First-principles data

With DFT-r2SCAN, we obtain for Hf₂S (P6₃/mmc) a net magnetic moment μ of 0.00 μ_B/atom.

With r2SCAN+rVV10, we obtain for Ni₅Os₃Ta₄Te₈ (P1) a net magnetic moment μ of 0.00 μ_B/atom.

Calculations on Mg₂ZrBr₆ (P3m1) with r2SCAN+rVV10 yield a net magnetic moment μ of 0.00 μ_B/atom.

Calculations on La₄Cu₂O₄Se₃ (I4/mmm) with r2SCAN+rVV10 yield a net magnetic moment μ of 0.00 μ_B/atom.

With r2SCAN+rVV10, we obtain for KYTi2Te6 (P-31m) a net magnetic moment μ of 0.00 μ_B/atom.

Calculations on Na₃BiOsVO₈ (P1) with DFT-r2SCAN yield a net magnetic moment μ of 0.00 μ_B/atom.

With DFT-PBE, we obtain for K₂SeO₃ (P3̄m1) a net magnetic moment μ of 0.00 μ_B/atom.

Calculations on NiTiAs2O6 (R3) with r2SCAN+rVV10 yield a net magnetic moment μ of 0.00 μ_B/atom.

Calculations on LuY₃O₆ (R3̄) with DFT-r2SCAN yield a net magnetic moment μ of 0.00 μ_B/atom.

With DFT-r2SCAN, we obtain for CaMg₂GaN₃ (P6₃mc) a net magnetic moment μ of 0.00 μ_B/atom.

With DFT-r2SCAN, we obtain for BaNiCuGe₂ (I4̄m2) a net magnetic moment μ of 0.00 μ_B/atom.

With DFT-r2SCAN, we obtain for BaGd2O4 (Pnma) a net magnetic moment μ of 0.00 μ_B/atom.